Computed values

Within r2SCAN+rVV10+SOC, AlLa₂Si (010) (Pmc2₁) (18.2 Å thick film) is found to have a work function of 3.43 eV.
Nb₂Ru₅Ti₃ (110) (P4/mmm) (4.3 Å thick film) was studied in DFT-r2SCAN, where its work function equals 4.36 eV.
Within DFT-HSE06, the (10-10) surface of HfNi3Ge2 (P63/mmc) (7.0 Å film) is found to have a work function of 4.64 eV.
Within HISS, Ni₂PtTi₂ (100) (P4/mbm) (13.4 Å thick film) is found to have a work function of 4.00 eV.
Within SOGGA, the (110) surface of LaYAg2 (Fm-3m) (10.4 Å film) is found to have a work function of 2.98 eV.
Within DFT-r2SCAN, HfNi₂Si₂ (100) (I4/mmm) (7.4 Å thick film) is found to have a work function of 4.75 eV.
Within BEEF-vdW, Hf₅N₄ (100) (I4/m) (10.6 Å thick film) is found to have a work function of 3.14 eV.
Within DFT-HSE06, BiLu₂O₂ (101) (I4/mmm) (3.6 Å thick film) is found to have a work function of 3.75 eV.